B₂BaO₅Zn (space group C2) by r²SCAN -> highest phonon frequency 1475 cm-1, highest longitudinal phonon frequency at gamma 1472 cm-1, mean phonon frequency 506 cm-1, Debye temperature of the mean phonon frequency 970 K, widest phonon gap 154 cm-1, zero point energy 94.0 meV/atom
C₂₀H₂₀CoN₂O₈ (space group P1̄) by r2SCAN+rVV10 -> highest phonon frequency 3570 cm-1, highest longitudinal phonon frequency at gamma 3567 cm-1, mean phonon frequency 1108 cm-1, Debye temperature of the mean phonon frequency 2126 K, widest phonon gap 1217 cm-1, zero point energy 206.1 meV/atom
Cu₂O₅P (space group Pnnm) by r²SCAN (remark: has imaginary modes; may be too low, without LO-TO splitting) -> highest phonon frequency 1095 cm-1
As₂SSe₂ (space group C2/m) by r2SCAN+rVV10 -> highest phonon frequency 350 cm-1, highest longitudinal phonon frequency at gamma 350 cm-1, mean phonon frequency 153 cm-1, Debye temperature of the mean phonon frequency 294 K, widest phonon gap 25 cm-1, zero point energy 28.5 meV/atom
LaO₆RuSrZn (space group Pc) by r²SCAN -> highest phonon frequency 712 cm-1, mean phonon frequency 304 cm-1, Debye temperature of the mean phonon frequency 583 K, widest phonon gap 56 cm-1, zero point energy 56.5 meV/atom, isochoric specific heat at 298 K 0.416 J/(g K)
CdGa4Sb4Se (space group R3m) by r2SCAN+rVV10 -> highest phonon frequency 254 cm-1, highest longitudinal phonon frequency at gamma 254 cm-1, mean phonon frequency 143 cm-1, Debye temperature of the mean phonon frequency 274 K, widest phonon gap 13 cm-1, zero point energy 26.6 meV/atom
FeRuTe₄ (space group P2/m) by r²SCAN -> highest phonon frequency 293 cm-1, highest longitudinal phonon frequency at gamma 293 cm-1, mean phonon frequency 169 cm-1, Debye temperature of the mean phonon frequency 325 K, widest phonon gap 0 cm-1, zero point energy 31.5 meV/atom
Cu₂GeS₂Se (space group Imm2) by r²SCAN (remark: may be too low, without LO-TO splitting) -> highest phonon frequency 399 cm-1
GdCoSi (space group P4/nmm) by r²SCAN -> highest phonon frequency 372 cm-1, mean phonon frequency 214 cm-1, Debye temperature of the mean phonon frequency 411 K, widest phonon gap 66 cm-1, zero point energy 39.9 meV/atom, isochoric specific heat at 298 K 0.276 J/(g K)
GeRuTe (space group P2₁/c) by r²SCAN -> highest phonon frequency 280 cm-1, highest longitudinal phonon frequency at gamma 280 cm-1, mean phonon frequency 175 cm-1, Debye temperature of the mean phonon frequency 336 K, widest phonon gap 0 cm-1, zero point energy 32.5 meV/atom
CaS₃Sr₂ (space group P3̄m1) by r2SCAN+rVV10 -> highest phonon frequency 320 cm-1, highest longitudinal phonon frequency at gamma 320 cm-1, mean phonon frequency 176 cm-1, Debye temperature of the mean phonon frequency 338 K, widest phonon gap 0 cm-1, zero point energy 32.7 meV/atom
CuK₂P (space group Cmcm) by r2SCAN+rVV10 -> highest phonon frequency 375 cm-1, highest longitudinal phonon frequency at gamma 375 cm-1, mean phonon frequency 146 cm-1, Debye temperature of the mean phonon frequency 280 K, widest phonon gap 49 cm-1, zero point energy 27.2 meV/atom
Ag2FeGeSe4 (space group Pmn21) by r²SCAN -> highest phonon frequency 277 cm-1, highest longitudinal phonon frequency at gamma 275 cm-1, mean phonon frequency 136 cm-1, Debye temperature of the mean phonon frequency 260 K, widest phonon gap 20 cm-1, zero point energy 25.2 meV/atom
BaP (space group Pbca) by r2SCAN+rVV10 -> highest phonon frequency 434 cm-1, mean phonon frequency 149 cm-1, Debye temperature of the mean phonon frequency 287 K, widest phonon gap 196 cm-1, zero point energy 27.8 meV/atom, isochoric specific heat at 298 K 0.280 J/(g K)
MgZn2O3 (space group Cc) by r²SCAN -> highest phonon frequency 637 cm-1, highest longitudinal phonon frequency at gamma 637 cm-1, mean phonon frequency 348 cm-1, Debye temperature of the mean phonon frequency 668 K, widest phonon gap 36 cm-1, zero point energy 64.7 meV/atom
La3Sn7 (space group Cmmm) by r²SCAN -> highest phonon frequency 160 cm-1, mean phonon frequency 92 cm-1, Debye temperature of the mean phonon frequency 177 K, widest phonon gap 0 cm-1, zero point energy 17.2 meV/atom, isochoric specific heat at 298 K 0.196 J/(g K)
MoO₆SbSr (space group P3̄1c) by r2SCAN+U -> highest phonon frequency 704 cm-1, highest longitudinal phonon frequency at gamma 695 cm-1, mean phonon frequency 357 cm-1, Debye temperature of the mean phonon frequency 685 K, widest phonon gap 23 cm-1, zero point energy 66.4 meV/atom
Ce₂In₈Rh (space group P4/mmm) by r²SCAN -> highest phonon frequency 181 cm-1, mean phonon frequency 106 cm-1, Debye temperature of the mean phonon frequency 203 K, widest phonon gap 0 cm-1, zero point energy 19.7 meV/atom, isochoric specific heat at 298 K 0.206 J/(g K)
Ag₃GeP₇ (space group P2₁/m) by r²SCAN -> highest phonon frequency 478 cm-1, mean phonon frequency 236 cm-1, Debye temperature of the mean phonon frequency 454 K, widest phonon gap 34 cm-1, zero point energy 44.0 meV/atom, isochoric specific heat at 298 K 0.391 J/(g K)
AlGaMnO₄ (space group Cmcm) by r2SCAN+U -> highest phonon frequency 864 cm-1, highest longitudinal phonon frequency at gamma 864 cm-1, mean phonon frequency 396 cm-1, Debye temperature of the mean phonon frequency 761 K, widest phonon gap 24 cm-1, zero point energy 73.7 meV/atom
GeNiZr (space group Pnma) by r²SCAN (remark: may be too low, without LO-TO splitting) -> highest phonon frequency 284 cm-1
BeK₄P₂ (space group R3̄m) by r2SCAN+rVV10 -> highest phonon frequency 900 cm-1, highest longitudinal phonon frequency at gamma 900 cm-1, mean phonon frequency 182 cm-1, Debye temperature of the mean phonon frequency 350 K, widest phonon gap 487 cm-1, zero point energy 33.9 meV/atom
Ag2CdSiTe2Se2 (space group C2) by r2SCAN+rVV10 -> highest phonon frequency 413 cm-1, highest longitudinal phonon frequency at gamma 413 cm-1, mean phonon frequency 136 cm-1, Debye temperature of the mean phonon frequency 261 K, widest phonon gap 147 cm-1, zero point energy 25.3 meV/atom
CaCl₂H₂Yb (space group P4mm) by r²SCAN -> highest phonon frequency 1122 cm-1, highest longitudinal phonon frequency at gamma 1119 cm-1, mean phonon frequency 420 cm-1, Debye temperature of the mean phonon frequency 806 K, widest phonon gap 561 cm-1, zero point energy 78.1 meV/atom
AgNb₃O₈ (space group Ibam) by r²SCAN -> highest phonon frequency 861 cm-1
Bi₂F₁₂Mg (space group P1̄) by r2SCAN+rVV10 -> highest phonon frequency 624 cm-1, highest longitudinal phonon frequency at gamma 624 cm-1, mean phonon frequency 282 cm-1, Debye temperature of the mean phonon frequency 541 K, widest phonon gap 64 cm-1, zero point energy 52.4 meV/atom
Ag₅AuF₄ (space group Cm) by r²SCAN -> highest phonon frequency 347 cm-1, highest longitudinal phonon frequency at gamma 343 cm-1, mean phonon frequency 155 cm-1, Debye temperature of the mean phonon frequency 296 K, widest phonon gap 0 cm-1, zero point energy 28.7 meV/atom
RhSbZr (space group F4̄3m) by r²SCAN -> highest phonon frequency 246 cm-1, highest longitudinal phonon frequency at gamma 246 cm-1, mean phonon frequency 165 cm-1, Debye temperature of the mean phonon frequency 317 K, widest phonon gap 0 cm-1, zero point energy 30.7 meV/atom
F₁₀FrY₃ (space group Fm3̄m) by r²SCAN -> highest phonon frequency 514 cm-1, highest longitudinal phonon frequency at gamma 514 cm-1, mean phonon frequency 244 cm-1, Debye temperature of the mean phonon frequency 469 K, widest phonon gap 41 cm-1, zero point energy 45.5 meV/atom
Ca₂Na₃O₆Ta (space group Fddd) by r²SCAN -> highest phonon frequency 687 cm-1, mean phonon frequency 314 cm-1, Debye temperature of the mean phonon frequency 603 K, widest phonon gap 40 cm-1, zero point energy 58.4 meV/atom, isochoric specific heat at 298 K 0.571 J/(g K)
Se₄SnZn₂ (space group I4̄) by r2SCAN+rVV10 -> highest phonon frequency 262 cm-1, highest longitudinal phonon frequency at gamma 260 cm-1, mean phonon frequency 147 cm-1, Debye temperature of the mean phonon frequency 283 K, widest phonon gap 13 cm-1, zero point energy 27.4 meV/atom
La2S3 (space group Pnma) by r2SCAN+rVV10 -> highest phonon frequency 318 cm-1, highest longitudinal phonon frequency at gamma 318 cm-1, mean phonon frequency 174 cm-1, Debye temperature of the mean phonon frequency 334 K, widest phonon gap 0 cm-1, zero point energy 32.4 meV/atom [measured: Debye temperature = 317 K (α)]